{"compound": "Ge(110):H (1 H per top Ge)", "system": "etch step (*Ge)(*GeH)2GeH + HF(g) + H2O(g) → (*Ge)(*GeH)GeHF + *GeH2 + H2O(g) (HF breaking the Ge-Ge chain bond, with H2O as the proton's relay), periodic slab with a lateral area of 1.36 nm²", "method": "r2SCAN+rVV10", "ΔZPE‡ (relative to the adsorbed state) [eV]": -0.05, "ΔZPE (separated reactants → TS) [eV]": 0.09, "zero-point vibrational energy (ZPVE) correction to the coadsorption energy of the two unreacted molecules [eV]": 0.14, "ZPE(separated products) − ZPE(separated reactants) [eV]": 0.02}
{"compound": "reaction Rh(CH3C(O)CHC(CH2)O)(acac)2* → Rh(acac)2* + CH3C(O)CHC(CH2)O* on Si-terminated MnP-type RhSi(011) (axes b < a < c)", "system": "acac: acetylacetonate", "method": "optB88-vdW//rev-vdW-DF2", "remark": "the same calculation in rev-vdW-DF2 missed its lab check; the barrier may be too low, as DFT didn't follow the whole path; the saddle is mainly another motion than the bond's breaking", "energy barrier for the surface reaction from the adsorbed initial state [eV]": 1.20}
{"compound": "OH-terminated amorphous SiO2 (4.1 OH nm⁻²)", "system": "reaction O-H* + Hf(NMe2)4 → O-Hf(NMe2)3* + HNMe2 (Hf(NMe2)4 = tetrakis(dimethylamido)hafnium) at a full inhibitor layer of 2,2,6,6-tetramethyl-3,5-heptanedione (enol) (bound by Hthd + OH* → C11H19O2* + H2O; 1.4 per nm²), lateral cell area: 1.45 nm²", "method": "HSE06-D3(BJ)//r2SCAN+rVV10", "remark": "not checked against measurements; one patch of a glass that a learned potential made; the reference layer relaxed to a lower form; the slab has a lower form", "adsorbed-product state energy with respect to the isolated reactants [eV]": -0.50, "ΔE, separated reactants → separated products [eV]": -0.62}
{"compound": "H-terminated Si(100)-(2×1), one H per surface dimer atom", "system": "reaction Si-H* + Hf(NMe2)4 → Si-NMe2* + HfH(NMe2)3 (Hf(NMe2)4 = tetrakis(dimethylamido)hafnium) at a full inhibitor layer of butylphosphonic acid (bound by BuPO3H2 + H* → PC4H10O3* + H2; 5.1 per nm²), less one molecule per cell,, lateral cell area: 1.18 nm²", "method": "optB88-vdW//r2SCAN+rVV10", "remark": "not checked against measurements; a structure isn't fully relaxed; a surface atom is drawn up, over an unknown barrier; from a constrained structure, not a true saddle; other bonds change too", "TS energy relative to separated reactants [eV]": 3.08, "E_a from the adsorbed state [eV]": 4.06}
{"compound": "step in which adsorbed AlCl3 and adsorbed CuI react to give adsorbed AlCl3I and adsorbed Cu on Al-terminated θ-CuAl2(001)", "method": "optB88-vdW//rev-vdW-DF2", "remark": "this method puts whole depositions too far uphill; the surface itself rearranges", "reaction energy with each species adsorbed separately [eV]": 0.37}
{"compound": "Ru(0001) under 3% of biaxial compression", "method": "GGA-PBEsol", "work function Φ [eV]": 5.30}
{"compound": "OH-terminated amorphous HfO2 (6.7 OH nm⁻²)", "system": "reaction [C6H6N]* + MoO2Cl2 → Cl* + [C6H6N]MoO2Cl at a full inhibitor layer of aniline (bound by aniline + OH* → C6H6N* + H2O; 4.2 per nm²), 10 Pa gas pressure, 1.19 nm² cell", "method": "transition-state theory on HSE06-D3(BJ)//r2SCAN+rVV10", "remark": "not checked against measurements; an unconfirmed saddle; in the adsorbed product the ligand only bridges to the surface; one patch of a glass that a learned potential made; with estimated vibrations", "log₁₀ of the net reaction rate per surface site (s⁻¹) at 250 °C, side reactions ignored": -4.5, "log₁₀ of the net reaction rate per surface site (s⁻¹) at 400 °C, side reactions ignored": -4.0, "log₁₀ of the net reaction rate per surface site (s⁻¹) at 550 °C, side reactions ignored": -3.6}
{"compound": "beta-Si3N4", "space_group": "P63/m", "system": "B on Si's site next to C on Si's site, charge +1, spin 1, about Cs symmetry, nucleus: C with 3 N at 1.37 to 1.39 Å, part of the defect, 2.85 Å from the atom with the most spin", "method": "DD-PBE0 on HSE06 geometries", "¹³C Fermi contact term a [MHz]": 0.54, "dipolar ¹³C hyperfine coupling constant T (A∥ = a_iso + 2T) [MHz]": 0.65, "atomic spin population (Voronoi partitioning) [electrons]": 0.003}